First-principles data

- trigonal TiTaN (space group No. 156), pair: Ta Ti: PET-MAD, in a cluster expansion on structures that the potential relaxed and DFT didn't order–disorder transition temperature from an MLIP-based cluster expansion 440 K, complete disordering temperature (MLIP-based cluster expansion) 480 K, antisite fraction at 1000 K from an MLIP-based cluster expansion 50 %, ordering energy ΔE_ord (CE trained on ML potential energies) 17 meV per atom
- tetragonal YZr₂Ru₃ (space group No. 123), pair: Y Zr: PET-MAD, in a cluster expansion on structures that the potential relaxed and DFT didn't order–disorder transition temperature from an MLIP-based cluster expansion 270 K, complete disordering temperature (MLIP-based cluster expansion) 280 K, antisite fraction at 1000 K from an MLIP-based cluster expansion 66.7 %, ordering energy ΔE_ord (CE trained on ML potential energies) 11 meV per atom
- Zn5SeS4 (space group I-4), pair: S Se: PET-MAD, in a cluster expansion on structures that the potential relaxed and DFT didn't order–disorder transition temperature from an MLIP-based cluster expansion 40 K, complete disordering temperature (MLIP-based cluster expansion) 40 K, antisite fraction at 1000 K from an MLIP-based cluster expansion 80 %, ordering energy ΔE_ord (CE trained on ML potential energies) 1 meV per atom
- BaCaMgP2 (space group Cmc21), pair: Ba Ca: PET-MAD, in a cluster expansion on structures that the potential relaxed and DFT didn't order–disorder transition temperature from an MLIP-based cluster expansion 3660 K, ordering energy ΔE_ord (CE trained on ML potential energies) 91 meV per atom
- monoclinic Ca₂PdCu (space group No. 11), pair: Cu Pd: PET-MAD, in a cluster expansion on structures that the potential relaxed and DFT didn't order–disorder transition temperature from an MLIP-based cluster expansion 220 K, complete disordering temperature (MLIP-based cluster expansion) 250 K, antisite fraction at 1000 K from an MLIP-based cluster expansion 50 %, ordering energy ΔE_ord (CE trained on ML potential energies) 13 meV per atom
- triclinic Cu₂ZnSiSeS₃ (space group No. 1), pair: Cu Zn: PET-MAD, in a cluster expansion on structures that the potential relaxed and DFT didn't order–disorder transition temperature from an MLIP-based cluster expansion 430 K, complete disordering temperature (MLIP-based cluster expansion) 910 K, antisite fraction at 1000 K from an MLIP-based cluster expansion 60.7 %, ordering energy ΔE_ord (CE trained on ML potential energies) 13 meV per atom
- tetragonal LiAlTe₂ (space group No. 122), pair: Al Li: PET-MAD, in a cluster expansion on structures that the potential relaxed and DFT didn't order–disorder transition temperature from an MLIP-based cluster expansion 2030 K, complete disordering temperature (MLIP-based cluster expansion) 2150 K, antisite fraction at 1000 K from an MLIP-based cluster expansion 0.0 %, ordering energy ΔE_ord (CE trained on ML potential energies) 113 meV per atom
- beta-MoNi₄: PET-OMATPES, in a cluster expansion on structures that the potential relaxed and DFT didn't order–disorder transition temperature from an MLIP-based cluster expansion 1690 K, complete disordering temperature (MLIP-based cluster expansion) 1720 K, antisite fraction at 1000 K from an MLIP-based cluster expansion 0.1 %, ordering energy ΔE_ord (CE trained on ML potential energies) 100 meV per atom